Simulation summary

Within MACE-MPA-0 (machine-learned potential), Mn2MoO7Sn [Cm] (-2% biaxial strain in the (001) plane) (remark: doubtful: it relaxed to a cell whose proportions differ from the given one's by over 8%) is found to have an E_strain of 5.841 meV/atom and an average in-plane normal stress (+ tensile, − compressive) of -3.074 GPa.

Within GFN1-xTB (tight binding), α-N4Si3 [P31c] (+1% biaxial strain in the (0001) plane) is found to have an E_strain of 2.478 meV/atom and an average in-plane normal stress (+ tensile, − compressive) of 3.483 GPa.

HfO4Zr [P-4m2] (-3% biaxial strain in the (001) plane) was studied in RPBE, where its E_strain equals 36.27 meV/atom and its average in-plane normal stress (+ tensile, − compressive) equals -16.89 GPa.

A sheet of SnPtS4 (+1% biaxial strain in its plane) was studied in GGA-PBE, where its E_strain equals 2.186 meV/atom and its mean in-plane stress (σxx + σyy)/2 (negative in compression) equals 0.949 N/m.